| Compound | System | Method | Remark | Result |
|---|---|---|---|---|
| Ge_Zn + H near the interface of amorphous HfO$_{2}$ on amorphous InGaZn$_{4}$O$_{7}$ | 2.3 Å into the amorphous InGaZn4O7 from interface 1 | HISS | one site in one model; not checked against measurements | E$_{b}$(H) at E$_{F}$ = E$_{V}$ of a-InGaZn$_{4}$O$_{7}$ (vs. free H atom, E$_{b}$ > 0 means bound) 6.03 eV; binding energy E$_{b}$ referenced to an isolated H atom, positive for a bound state, for the Fermi level at the middle of the amorphous InGaZn$_{4}$O$_{7}$ band gap 4.33 eV; energy gain on capture of a free H atom (positive if bound), Fermi level at the a-InGaZn$_{4}$O$_{7}$ conduction band minimum 2.63 eV |
| defect complex of an oxygen vacancy and an added hydrogen atom near the a-HfO$_{2}$/a-InGa$_{3}$Zn$_{2}$O$_{8}$ heterointerface | 1.4 Å into the amorphous InGa3Zn2O8 from interface 1 | r2SCAN | one site in one model; includes a wider rearrangement of the stack; a lower structure may be missing; the passivant doesn't stay bonded at the defect; its depth differs with its charge; not checked against measurements | E$_{b}$(H) at E$_{F}$ = E$_{V}$ of a-InGa$_{3}$Zn$_{2}$O$_{8}$ (vs. free H atom, E$_{b}$ > 0 means bound) 4.55 eV; binding energy E$_{b}$ referenced to an isolated H atom, positive for a bound state, for the Fermi level at the middle of the amorphous InGa$_{3}$Zn$_{2}$O$_{8}$ band gap 3.70 eV; energy gain on capture of a free H atom (positive if bound), Fermi level at the a-InGa$_{3}$Zn$_{2}$O$_{8}$ conduction band minimum 2.84 eV |
| interface between SiO$_{2}$ and Si(001) in model 3 | Si dangling bond (backed by three Si, a model of the Pb1 centre) with added H near the interface, 1.1 Å into the Si from interface 1 | r2SCAN | one site in one model; a lower structure may be missing; the same calculation in HSE06 missed its lab check | energy required to remove the H atom to a free neutral atom at fixed defect charge 0 3.32 eV; binding energy relative to an isolated H atom with the Fermi level at the Si valence band maximum (positive = bound) 3.32 eV; BE relative to gas-phase atomic H (E$_{F}$ = (E$_{C}$ + E$_{V}$)/2 of Si, positive = favorable binding) 3.32 eV; hydrogen binding energy referenced to the free atom for a Fermi level at the silicon conduction band edge (positive when bound) 3.32 eV |
| N dangling bond (backed by three Ga) with added H near the interface of Al2O3 on GaN(0001) | 1.2 Å into the GaN from interface 2, the N face, (000-1), of GaN against Al2O3 | r2SCAN | one site in one model; a lower structure may be missing; not checked against measurements | energy required to remove the H atom to a free neutral atom at fixed defect charge 0 4.75 eV; E$_{b}$ vs. free H atom (E$_{F}$ = E$_{V}$ of GaN, positive when bound) 4.75 eV; hydrogen binding energy referenced to the isolated atom (Fermi energy at the center of the GaN bandgap, positive if favorable) 4.32 eV; hydrogen binding energy referenced to the isolated atom in the n-type limit (Fermi energy at the CBM of GaN, positive if favorable) 3.14 eV |
| N dangling bond (backed by two Si) with added H near the interface of SiO2 on Si3N4 | 6.0 Å into the amorphous Si3N4 from interface 2 | HSE06 | one site in one model; a lower structure may be missing; not checked against measurements | energy required to remove the H atom to a free neutral atom at fixed defect charge 0 4.94 eV; E$_{b}$(H) at E$_{F}$ = E$_{V}$ of a-Si$_{3}$N$_{4}$ (vs. free H atom, E$_{b}$ > 0 means bound) 4.77 eV; binding energy E$_{b}$ referenced to an isolated H atom, positive for a bound state, for the Fermi level at the middle of the amorphous Si$_{3}$N$_{4}$ band gap 4.08 eV; energy gain on capture of a free H atom (positive if bound), Fermi level at the a-Si$_{3}$N$_{4}$ conduction band minimum 1.86 eV |
| •Si≡C3 center with H added close to the interface of SiO$_{2}$ with (11$\bar{2}$0)-oriented 4H-SiC | 0.8 Å into the 4H-SiC from interface 2 | HSE06 | one site in one model; a lower structure may be missing; this method missed its lab check | energy required to remove the H atom to a free neutral atom at fixed defect charge 0 3.66 eV; binding energy of H relative to the gas-phase atom (Fermi energy at the valence-band maximum of 4H-SiC, positive if favourable) 1.97 eV; H binding energy relative to the gas-phase atom (positive when bound, E$_{F}$ midway between the VBM and CBM of 4H-SiC) 3.53 eV; binding energy relative to an isolated H atom with the Fermi level at the conduction band minimum of 4H-SiC (positive = bound) 3.46 eV |
| defect complex of an oxygen vacancy and an added hydrogen atom near the a-SiO$_{2}$/a-InGaZnO$_{4}$ heterointerface | 1.6 Å into the amorphous SiO2 from interface 1 | r2SCAN | one site in one model; the passivant doesn't stay bonded at the defect; an unsure charge correction; not checked against measurements | E$_{b}$(H) at E$_{F}$ = E$_{V}$ of a-InGaZnO$_{4}$ (vs. free H atom, E$_{b}$ > 0 means bound) 3.82 eV; binding energy E$_{b}$ referenced to an isolated H atom, positive for a bound state, for the Fermi level at the middle of the amorphous InGaZnO$_{4}$ band gap 3.07 eV; energy gain on capture of a free H atom (positive if bound), Fermi level at the a-InGaZnO$_{4}$ conduction band minimum 2.31 eV |
| defect complex of an indium vacancy and an added hydrogen atom near the a-HfO$_{2}$/a-In$_{2}$O$_{3}$ heterointerface | 3.0 Å into the amorphous In2O3 from interface 1 | HISS | one site in one model; includes a wider rearrangement of the stack; not checked against measurements | energy required to remove the H atom to a free neutral atom at fixed defect charge +1 4.05 eV; energy required to remove the H atom to a free neutral atom at fixed defect charge 0 4.95 eV; energy required to remove the H atom to a free neutral atom at fixed defect charge -1 5.44 eV; energy required to remove the H atom to a free neutral atom at fixed defect charge -2 6.94 eV; E$_{b}$(H) at E$_{F}$ = E$_{V}$ of a-In$_{2}$O$_{3}$ (vs. free H atom, E$_{b}$ > 0 means bound) 6.58 eV; binding energy E$_{b}$ referenced to an isolated H atom, positive for a bound state, for the Fermi level at the middle of the amorphous In$_{2}$O$_{3}$ band gap 4.70 eV |
| Al on In's site with added H near the interface of amorphous Al2O3 on bixbyite In2O3(001) | 6.6 Å into the bixbyite In2O3 from interface 1 | HSE06 | one site in one model; its depth differs with its charge; not checked against measurements | energy required to remove the H atom to a free neutral atom at fixed defect charge +2 3.43 eV; BE w.r.t. free H atom (E$_{F}$ at bixbyite In$_{2}$O$_{3}$ VB edge, positive = bound) 4.81 eV |
| defect complex of an oxygen vacancy and an added hydrogen atom near the a-Al$_{2}$O$_{3}$/a-InGaZn$_{4}$O$_{7}$ heterointerface | 0.1 Å into the amorphous Al2O3 from interface 1 | HISS | one site in one model; a nearby site is lower; a lower state of another sort isn't counted; a lower structure may be missing; the passivant doesn't stay bonded at the defect; includes a wider rearrangement of the stack; its depth differs with its charge; not checked against measurements | energy required to remove the H atom to a free neutral atom at fixed defect charge +2 0.62 eV |
| defect complex of an oxygen vacancy and an added hydrogen atom near the a-HfO$_{2}$/a-In$_{3}$GaZn$_{2}$O$_{8}$ heterointerface | 5.1 Å into the amorphous HfO2 from interface 1 | r2SCAN | one site in one model; the defect moves or rebonds away from this site; a lower structure may be missing; the passivant doesn't stay bonded at the defect; not checked against measurements | E$_{b}$(H) at E$_{F}$ = E$_{V}$ of a-In$_{3}$GaZn$_{2}$O$_{8}$ (vs. free H atom, E$_{b}$ > 0 means bound) 3.91 eV; binding energy E$_{b}$ referenced to an isolated H atom, positive for a bound state, for the Fermi level at the middle of the amorphous In$_{3}$GaZn$_{2}$O$_{8}$ band gap 3.32 eV; energy gain on capture of a free H atom (positive if bound), Fermi level at the a-In$_{3}$GaZn$_{2}$O$_{8}$ conduction band minimum 2.73 eV |
| defect complex of an oxygen vacancy and an added hydrogen atom near the a-Al$_{2}$O$_{3}$/a-In$_{3}$GaZn$_{2}$O$_{8}$ heterointerface | 0.4 Å into the amorphous In3GaZn2O8 from interface 1 | r2SCAN | one site in one model; a lower structure may be missing; the passivant doesn't stay bonded at the defect; its depth differs with its charge; not checked against measurements | E$_{b}$(H) at E$_{F}$ = E$_{V}$ of a-In$_{3}$GaZn$_{2}$O$_{8}$ (vs. free H atom, E$_{b}$ > 0 means bound) 4.06 eV; binding energy E$_{b}$ referenced to an isolated H atom, positive for a bound state, for the Fermi level at the middle of the amorphous In$_{3}$GaZn$_{2}$O$_{8}$ band gap 3.47 eV; energy gain on capture of a free H atom (positive if bound), Fermi level at the a-In$_{3}$GaZn$_{2}$O$_{8}$ conduction band minimum 2.88 eV |
| an O vacancy with added H near the interface of amorphous Al2O3 on β-Ga2O3(-201) | 1.1 Å into the β-Ga2O3 from interface 1 | HISS | one site in one model; not checked against measurements | energy required to remove the H atom to a free neutral atom at fixed defect charge +1 3.70 eV; binding energy (positive if bound) relative to a free H atom (Fermi level at the CBM of β-Ga2O3) 1.05 eV |
| defect complex of an oxygen vacancy and an added hydrogen atom near the a-Al$_{2}$O$_{3}$/a-InGa$_{3}$Zn$_{2}$O$_{8}$ heterointerface | 2.0 Å into the amorphous Al2O3 from interface 1 | HISS | one site in one model; includes a wider rearrangement of the stack; not checked against measurements | energy required to remove the H atom to a free neutral atom at fixed defect charge +1 3.84 eV |
| Sn_Ga + H near the interface of amorphous Al$_{2}$O$_{3}$ on amorphous InGaZnO$_{4}$ | 0.6 Å into the amorphous InGaZnO4 from interface 1 | HSE06 | one site in one model; includes a wider rearrangement of the stack; not checked against measurements | energy required to remove the H atom to a free neutral atom at fixed defect charge +1 1.73 eV |
| Ge dangling bond (Ge_3≡Ge•) with added H near the HfO$_{2}$/Ge(001) interface | 0.6 Å into the Ge from interface 2, the lower (001) face of Ge against HfO2 | HISS | one site in one model; a lower structure may be missing; not checked against measurements | energy required to remove the H atom to a free neutral atom at fixed defect charge 0 3.20 eV; binding energy relative to an isolated H atom with the Fermi level at the Ge valence band maximum (positive = bound) 3.20 eV; BE relative to gas-phase atomic H (E$_{F}$ = (E$_{C}$ + E$_{V}$)/2 of Ge, positive = favorable binding) 2.98 eV; hydrogen binding energy referenced to the free atom for a Fermi level at the germanium conduction band edge (positive when bound) 2.52 eV |